crystal, system, functional, remark, ⁶⁹Ga isotropic hyperfine coupling [MHz], Ga-69 dipolar hyperfine constant A_dip (A∥ = A_iso + 2A_dip) [MHz]
wurtzite GaN, "Pb replacing Ga, charge 0, spin 1/2, about C3v symmetry, nucleus: Ga with 4 N at 1.93 to 1.95 Å, 6.78 Å from the atom with the most spin, mean of 6 alike", PBEsol on HSE06 geometries, the isotropic part lacks core polarization, 12.4, 0.42